Pb3Hg2Se2Te3 in Immm by DFT (r2SCAN) -> formation energy per atom -0.3 eV/atom